- B2 RuAl in Pm-3m: optB88-vdW density of states within about 0.4 eV of the Fermi energy 0.745 states/eV per atom
- Ni5B3 in Fmmm, nickel-site gold (4-fold site), on 1 of 20 sublattice sites: DFT-PBEsol density of states within about 0.4 eV of the Fermi energy 0.516 states/eV per atom
- cubic Laves phase YbRh2, neutral rhodium antisite on the ytterbium site, 24-site supercell: HSEsol density of states within about 0.4 eV of the Fermi energy 0.781 states/eV per atom, DOS spin polarization near EF -9.06 %, maximum site-projected spin moment 1.119 Bohr magnetons
- Nb4AuSiC2 in P-6m2, carbon-site nitrogen, on 1 of 8 sublattice sites: vdW-DF2 density of states within about 0.4 eV of the Fermi energy 0.515 states/eV per atom